DFT results

an O vacancy near the interface of amorphous Al2O3 on amorphous In3GaZn2O8, 2.0 Å into the amorphous Al2O3 from interface 1, at a site bonded to 2 Al + 1 In
functional: TASK
remark: one site in one model; a metastable level in HSE06; a nearby site is lower; a lower state of another sort isn't counted; includes a wider rearrangement of the stack; not converged with the cell's size; a lower structure may be missing; the same calculation in HSE06 missed its lab check
transition level above valence band of amorphous In3GaZn2O8 (+2/+1): 2.04 eV

W_In with added H near the a-HfO$_{2}$/a-In$_{3}$GaZn$_{2}$O$_{8}$ interface, 3.0 Å into the amorphous In3GaZn2O8 from interface 1
functional: HISS
remark: one site in one model; the glass itself may hold the carrier; the passivant doesn't stay bonded at the defect; the same calculation in HSE06 missed its lab check
transition level above valence band of amorphous In3GaZn2O8 (+4/+3): 2.61 eV
transition level above valence band of amorphous In3GaZn2O8 (+3/+1): 2.97 eV